First-principles data

With r²SCAN+rVV10//rev-vdW-DF2, we obtain for the reaction Mo(acac)* → Mo(CH3C(O)CC(CH3)O)* + H* on Mo(110) (acac: acetylacetonate) (remark: this method puts whole depositions too far uphill) a reaction energy (each species adsorbed separately) of -0.40 eV.

With r²SCAN+rVV10, we obtain for B2H6 adsorbed on clean Si(100)-(2×2), primitive cell, buckled dimers (0.85 intact molecules per nm²) (remark: at best metastable, as a reacted form is lower in r2SCAN+rVV10) a net Bader charge on the adsorbate of -0.04 e and a vacuum level shift on adsorption of -0.37 eV.

Calculations on the gas-phase dissociative ionization e⁻ + SiHMe(OEt) → SiMe(OEt) + H⁺ + 2 e⁻ with B2GP-PLYP-D3(BJ)//ωB97X-D3(BJ) (remark: not checked against measurements) yield a thermochemical threshold energy at 0 K of 15.84 eV.

Calculations on the reaction hfac* + CH3CH2OH* → Hhfac* + CH3CH2O* on Cu(111) (Hhfac: hexafluoroacetylacetone (enol), hfac: hexafluoroacetylacetonate) with harmonic transition-state theory on r²SCAN+rVV10//rev-vdW-DF2 (remark: the same calculation in rev-vdW-DF2 missed its lab check on barriers; a lower minimum lies just before the saddle) yield a log10 of the forward rate constant in s⁻¹ (200 °C, per site at unit coverages) of 9.8, a log10 of the forward rate constant in s⁻¹ (300 °C, per site at unit coverages) of 10.0 and a log10 of the forward rate constant in s⁻¹ (400 °C, per site at unit coverages) of 10.1.

Calculations on 2H-WS2 (P63/mmc) with Cl on 6.25% of the S sites (2.3×10²¹ cm⁻³) (bulk layered crystal, periodic array of neutral dopants, at the undoped r2SCAN+rVV10 lattice, no spin-orbit coupling) with r²SCAN on r²SCAN+rVV10 geometries (remark: the same calculation in HSE06 missed its lab check) yield a calculated change in the band gap on doping (between the host-like band edges) of -0.147 eV.

With transition-state theory on rev-vdW-DF2//r²SCAN+rVV10, we obtain for the reaction O-H* + Hf(OiPr)4 → O-Hf(OiPr)3* + iPrOH (Hf(OiPr)4 = tetraisopropoxohafnium) on Mo native oxide, modeled as a-MoO3 with 4.1 OH/nm² (10 Pa gas pressure, 1.46 nm² cell) (remark: this method missed its lab check on sticking probabilities; an upper limit; no saddle was found; one patch of a glass that a learned potential made; with estimated vibrations) a log10 of the reaction probability per collision (250 °C) of 0.0.

Calculations on O diffusion along the coincidence interface of Cu(111) with Ta-terminated WC-type TaN(0001) (periodic interface cell with 4:3 surface cells, 30° between the lattices, TaN strain -0.6% × -0.6%) with RPBE (remark: the same calculation in r2SCAN missed its lab check; an idealized interface) yield a segregation energy from its most stable site in bulk Cu (negative if bound) of -2.72 eV.

With r²SCAN+rVV10, we obtain for polar orthorhombic (Pca21) HfO2 with Nd on 6.25% of the cation sites and compensating vacancies on 1.56% of the O sites (film orientation (111), +2% biaxial strain, Hf30Nd2O63 simulation cell, one quasi-random structure) (remark: not checked against measurements) a lattice constant a of 5.301 Å, a lattice constant b of 5.085 Å and a lattice constant c of 5.115 Å.